| Crystal | System | Theory | Remark | Defect-induced Δ(E_band − EF) in cation plane 7 [eV] | Defect-induced Δ(E_band − EF) in cation plane 8 [eV] |
|---|---|---|---|---|---|
| a shorted capacitor of polar (Pca21) Hf0.5Zr0.5O2 (001) between Ti-ended TiN(111) electrodes | 8 cation planes thick, ordered alloy, rock-salt TiN strained to fit the film, abrupt single-domain model, polarization counted from cubic fluorite, polarized from bottom to top, with one added O atom between cation planes 5 and 6 from the bottom, one per 79 Å², neutral cell, planes counted from the interface that the polarization points away from | r2SCAN+rVV10 | not checked against measurements; the added atom left the layer that it was put in; the film became distorted at an interface | -0.12 | -0.02 |